{"compound": "interstitial C at the coincidence interface of B20 CoSi(001) with N-terminated TiN(111)", "system": "one solute atom per 1.15 nm², matched at 6:15 surface cells, rotated by 0°, TiN strained by 1.5% and -2.4%", "method": "DFT (r2SCAN)", "remark": "not checked against measurements; an idealized interface, with no sites tried inside the TiN; may not be fully relaxed; the host has moments that may be an artifact; the interface was relaxed in a higher electronic state", "E_seg^FS, interstitial solute from bulk CoSi to the CoSi fracture surface (negative = bound) [eV]": -2.75}
{"compound": "interstitial C at the coincidence interface of B20 CoSi(001) with two sheets of graphene", "system": "area per solute 0.77 nm², commensurate at 4:15 surface cells, twist angle of 15°, in-plane strains of 0.8% and -3% in the graphene", "method": "r2SCAN+rVV10", "remark": "not checked against measurements; an idealized interface, with no sites tried inside the graphene; may not be fully relaxed; the host has moments that may be an artifact; the interface was relaxed in a higher electronic state", "free-surface segregation energy from an interstitial site in bulk CoSi (negative if bound) (solute on the graphene fracture surface) [eV]": 2.10}